Calculated properties

| Crystal | Symmetry | Theory | Result |
|---|---|---|---|
| CeZnPO | R-3m | GW (G0W0 from HSE06) | calculated minimum direct band gap 1.77 eV; quasiparticle weight at the valence band maximum 0.69; CBM quasiparticle weight Z 0.80 |
| K2AuHF6 | P-1 | r2SCAN | calculated minimum direct band gap 3.18 eV; calculated band gap in the presence of spin-orbit coupling 2.98 eV |
| V2OF5 | P1 | HSE06 | calculated minimum direct band gap 2.90 eV |
| Ba3Ga2(HPO3)6 | R-3 | HSE06 | calculated minimum direct band gap 7.21 eV; calculated band gap in the presence of spin-orbit coupling 7.05 eV |
| potassium disulfide | P-62m | HSE06 | calculated minimum direct band gap 2.95 eV; calculated band gap in the presence of spin-orbit coupling 2.55 eV |
| NaCd2MoF8 | Cmmm | HSE06 | calculated minimum direct band gap 2.98 eV |
| Ga2ZnBr8 | C2/m | HSE06 | calculated minimum direct band gap 4.19 eV; calculated band gap in the presence of spin-orbit coupling 4.07 eV |
| IrCoSr3O6 | C2/c | HSE06 | calculated minimum direct band gap 1.74 eV |
| C20H40CoN4O12 | P-1 | HSE06 | calculated minimum direct band gap 3.69 eV |
| C12H11IN2S | Cc | HSE06 | calculated minimum direct band gap 3.88 eV; calculated band gap in the presence of spin-orbit coupling 3.67 eV; calculated direct band gap with SOC 3.67 eV |
| PuRb2F7 | C2/c | HSE06 | calculated minimum direct band gap 3.26 eV |
| K2AsH | Cmcm | HSE06 | calculated minimum direct band gap 1.90 eV; calculated band gap in the presence of spin-orbit coupling 1.90 eV |
| C25H25BrO5 | P1 | HSE06 | calculated minimum direct band gap 4.19 eV; calculated band gap in the presence of spin-orbit coupling 4.18 eV |
| TiFeTe3 | P21/m | HSE06 | calculated minimum direct band gap 0.62 eV; calculated band gap in the presence of spin-orbit coupling 0.52 eV |
| K2NbO3F | I4mm | HSE06 | calculated minimum direct band gap 3.97 eV; calculated band gap in the presence of spin-orbit coupling 3.06 eV |
| ThGaBaN3 | P21/m | r2SCAN | calculated minimum direct band gap 1.89 eV; calculated band gap in the presence of spin-orbit coupling 1.37 eV |